Calculated properties

r2SCAN meta-GGA gives tetragonal V$_4$Mn$_3$Rh in P4/mmm, #123 a magnetization of 0.032 T and a spin polarisation at the Fermi level of 30 %. r2SCAN meta-GGA gives rhombohedral CoTi$_3$Te$_6$ in R$\bar{3}$, #148 a magnetization of 0.043 T and a spin polarisation at the Fermi level of 62 %. r2SCAN meta-GGA predicts that tetragonal VPt$_7$ in I4/mmm, #139 has a magnetization of 0.12 T and a spin polarisation at the Fermi level of 32 %. r2SCAN meta-GGA predicts that tetragonal La$_9$In$_2$Sn in P4/mmm, #123 has a magnetization of 0.073 T and a spin polarisation at the Fermi level of 7 %. r2SCAN meta-GGA predicts that trigonal Nb$_3$Fe$_7$CoAl in P3m1, #156 has a magnetization of 1.20 T and a spin polarisation at the Fermi level of 40 %. r2SCAN meta-GGA gives Na3Ce2CrS6 in C2/m a magnetization of 0.21 T and a spin polarisation at the Fermi level of 100 %. r2SCAN+U gives monoclinic CsBe$_2$PuF$_8$ in C2, #5 a magnetization of 0.31 T. r2SCAN meta-GGA predicts that rhombohedral Pa$_4$VO$_{10}$ in R$\bar{3}$m, #166 has a magnetization of 0.043 T and a spin polarisation at the Fermi level of -27 %. r2SCAN+U gives cubic Fr$_2$RbPuCl$_6$ in Fm$\bar{3}$m, #225 a magnetization of 0.15 T. r2SCAN meta-GGA gives rhombohedral Ca$_2$Ni$_{15}$Zn$_2$ in R$\bar{3}$m, #166 a magnetization of 0.35 T and a spin polarisation at the Fermi level of -65 %. r2SCAN meta-GGA gives YNi5 in P6/mmm a magnetization of 0.28 T and a spin polarisation at the Fermi level of -52 %. r2SCAN meta-GGA gives monoclinic Fr$_2$AmF$_7$ in C2/c, #15 a magnetization of 0.25 T.